1. HfRh (Pm-3m): r2SCAN+rVV10 magnetic moment 0.0 μ_B/atom
2. orthorhombic Co₂GaY₂ (Immm, no. 71), non-spin-polarized: r²SCAN ρ_calc 6.70 g/cm3, cohesive energy 4.37 eV/atom, density of states at the Fermi level 0.897 per eV per atom
3. NV⁻ center in 3C-SiC with one Sn and two Ge cap atoms under (+0.8, −0.4, +0.2)% strain: r2SCAN energies of spin-polarised determinants singlet-minus-triplet energy difference 0.14 eV
4. Cl–Si(O)(O)–O–Si–Cl dimer structure strained to −0.5%: r2SCAN ΔSCF with a full core hole right-atom Si 2p core level shift 1.69 eV
5. BaSbO2Br (P4/nmm): r2SCAN+rVV10 V/N 21 Å^3/atom
6. A15 Mo3Al (Pm-3n), (310) surface: r²SCAN surface energy γ 3.1 J m-2
7. AgI-IV, Hᵢ defect: the study of a defect (r2SCAN+rVV10, against HSE06's band edges, with one trapped carrier's self-interaction removed) defect formation energy at mid-gap under the most favorable growth conditions 2.06 eV
8. orthorhombic In₁₂Pt₅ (Cmmm, no. 65): PBE ρ_calc 9.91 g/cm3, energy relative to competing phases 20 meV per atom, cohesive energy 3.66 eV/atom, density of states at the Fermi level 0.39 per eV per atom
9. F/H co-terminated diamond (111) (66.7% F, 33.3% H, ε = −2.5%): our DFT code (LDA) grafting reaction energy 0.641 eV per site, ionisation energy 6.60 eV, electron affinity (E_vac − E_C) 2.46 eV
10. tetragonal Co₂NbNi (P4/mmm, no. 123): r²SCAN maximum local magnetic moment 0.68 Bohr magnetons, magnetic polarization J 0.22 T, magnitude of the spin polarization at the Fermi level 78 %, energy change from FM to the most stable non-FM ordering 54.4 meV per magnetic atom
11. rhombohedral BiLiO₆Te (R3, no. 146): optB86b-vdW V/N 14 Å^3/atom
12. hexagonal As₂BMn₃Zr₃ (P-62m, no. 189): r²SCAN ρ_calc 7.05 g/cm3, energy relative to competing phases 47 meV per atom, cohesive energy 5.06 eV/atom, density of states at the Fermi level 0.30 per eV per atom
13. (001) tetragonal Ba₂Mo₃P₄Ta surface (P4₂/mcm, no. 132): PBE WF 1.6 eV
14. cubic EuO (Fm-3m, no. 225): r²SCAN maximum local magnetic moment 6.65 Bohr magnetons, magnetic polarization J 2.53 T, magnitude of the spin polarization at the Fermi level 84 %, energy change from FM to the most stable non-FM ordering 22 meV per magnetic atom [experiment: ordered moment = 6.9 μB (rock salt, for Eu), saturation magnetisation = 2.4 T (NaCl type, approximate)]
15. sodium-doped SnS with a dopant concentration of 10^19.6 cm⁻³, grown at 550 °C and anion share 1: VASP (PBEsol) (remark: in holes, at the solubility limit) doping limit in cm⁻³ (log10) 20.55
16. CrB-type PtTh: r2SCAN+rVV10 magnetic moment 0.0 μ_B/atom
17. hexagonal S₂SnTa (P6₃/mmc, no. 194), neutral V(S) defect: r2SCAN+rVV10 total magnetic moment change ΔM upon vacancy formation 0.00 Bohr magnetons
18. hexagonal Pt₃Re (P6₃/mmc, no. 194): r²SCAN magnetic moment 0.0 μ_B/atom
19. trigonal As₂La₃Sb (P-3m1, no. 164): r2SCAN+rVV10 magnetic moment 0.0 μ_B/atom
20. rhombohedral F₆Na₂Pb (R-3, no. 148): r2SCAN+rVV10 formation energy from the elements -2.5 eV/atom
21. H3C–Si–O–Si(CH2)–OH dimers: PBE strain and steric energy 1.22 eV per dimer, IP 3.67 eV
22. monoclinic NbO₅Ta (Cm, no. 8): r2SCAN+D4 formation energy from the elements -3.0 eV/atom
23. GeO2, doped with 10^17.5 cm⁻³ Al, grown at 800 °C with anion share 1 and 10^0 bar of hydrogen, annealed at 750 °C: VASP (PBEsol with hybrid band edges) (remark: hydrogen from H2 or its compound with the anion, whichever gives it the lower chemical potential) acceptor binding energy 0.313 eV
24. cubic GeO₄W (P2₁3, no. 198): r²SCAN formation energy from the elements -1.9 eV/atom